Computed values

[ωB97M-V/SMD//B3LYP-D4] second intermediate in the aqueous cleavage of the Si-N bond of Si(NH2)2F-NHSiH3 (a cluster model of silicon nitride) by H2O2 (keeping its O-O bond), 3 further explicit waters, etchant at 1 mol/L, associative path; at this point: adduct: Wiberg bond index of the Si–N bond to the leaving group = 0.80, intrinsic atomic orbital (IAO) charge on the Si center = 1.81 e, IAO charge q(N) of the leaving atom = -1.17 e, bond order (Wiberg) of the new Si–O linkage = 0.42